Simulation summary

With r2SCAN, we obtain for monoclinic Zr$_{4}$Au (C2/m) a mean Au-site bond distance (CN = 12) of 3.117 Å.
Calculations on monoclinic Fe$_{3}$Au$_{5}$ (P2/m) with PBEsol (remark: not the ground state) yield a mean Au-site bond distance (CN = 12) of 2.827 Å.
With PBEsol, we obtain for Au5Ni4 (C2/m) a mean Au-site bond distance (CN = 12) of 2.722 Å.
With r2SCAN, we obtain for Pd6Ni2AuSn3 (C2/m) a mean Au-site bond distance (CN = 12) of 2.836 Å.